Formula  Symmetry  Method  Result
MgZrGa2  P4/mmm  DFT-LDA  elastic tensor component C$_{13}$ 66.40 GPa; elastic tensor component C$_{33}$ 195.6 GPa; elastic tensor component C$_{44}$ 71.34 GPa; Poisson's ratio (Hill) 0.225; polycrystalline P-wave velocity 5.543 km s⁻¹; speed of sound (shear waves, polycrystal) 3.304 km s⁻¹
tetragonal LaBa$_{3}$  I4/mmm  DFT (PBEsol)  elastic tensor component C$_{13}$ 8.58 GPa; elastic tensor component C$_{33}$ 17.05 GPa; elastic tensor component C$_{44}$ 13.68 GPa; Poisson's ratio (Hill) 0.200; polycrystalline P-wave velocity 2.189 km s⁻¹; speed of sound (shear waves, polycrystal) 1.340 km s⁻¹
hexagonal Cr$_{2}$CSn  P6$_{3}$/mmc  DFT (PBEsol)  elastic tensor component C$_{13}$ 108.4 GPa; elastic tensor component C$_{33}$ 293.3 GPa; elastic tensor component C$_{44}$ 69.86 GPa; maximum atom-resolved spin moment 0.872 μB; Poisson's ratio (Hill) 0.323; polycrystalline P-wave velocity 5.744 km s⁻¹
tetragonal Cd$_{2}$BaSb  P4mm  DFT (PBEsol)  elastic tensor component C$_{13}$ 23.76 GPa; elastic tensor component C$_{33}$ 42.60 GPa; elastic tensor component C$_{44}$ 8.51 GPa; ħω_p (directional average) 3.276 eV; free-carrier plasma energy in the ab plane 3.327 eV; intraband plasma energy for polarisation parallel to the c axis 3.173 eV
TiPtS3Se  P3m1  rVV10  elastic tensor component C$_{13}$ 26.48 GPa; elastic tensor component C$_{33}$ 58.99 GPa; elastic tensor component C$_{44}$ 1.87 GPa; maximum atom-resolved spin moment 0.246 μB; Poisson's ratio (Hill) 0.407
trigonal Sc$_{4}$SnS$_{7}$  P$\bar{3}$m1  rVV10  elastic tensor component C$_{13}$ 18.00 GPa; elastic tensor component C$_{33}$ 54.04 GPa; elastic tensor component C$_{44}$ 10.59 GPa; Poisson's ratio (Hill) 0.286
hexagonal Sc$_{2}$CsRbS$_{4}$  P$\bar{6}$m2  DFT (PBEsol)  elastic tensor component C$_{13}$ 28.24 GPa; elastic tensor component C$_{33}$ 106.7 GPa; elastic tensor component C$_{44}$ 30.50 GPa; Poisson's ratio (Hill) 0.246; polycrystalline P-wave velocity 4.976 km s⁻¹; speed of sound (shear waves, polycrystal) 2.888 km s⁻¹
tetragonal Al$_{2}$CS  P$\bar{4}$m2  DFT (PBEsol)  elastic tensor component C$_{13}$ 82.43 GPa; elastic tensor component C$_{33}$ 188.6 GPa; elastic tensor component C$_{44}$ 82.59 GPa; Poisson's ratio (Hill) 0.262; polycrystalline P-wave velocity 8.780 km s⁻¹; speed of sound (shear waves, polycrystal) 4.984 km s⁻¹